Calculations on the reaction Si3H8(g) → Si3H7* + H* (dissociative adsorption) at two bonded surface atoms (bare Si and bare Si) on Si(110) slab with the remaining surface sites capped by H atoms (1.25 nm² cell) with transition-state theory on HSE06-D3(BJ)//r2SCAN+rVV10 with a CCSD(T) cluster correction (remark: r2SCAN+rVV10 missed its lab check on barriers) yield a log10 of the rate constant of crossing the barrier in s⁻¹ (from the adsorbed state, 800 °C) of 9.7 and a log10 of the rate constant of crossing the barrier in s⁻¹ (from the adsorbed state, 1000 °C) of 10.1.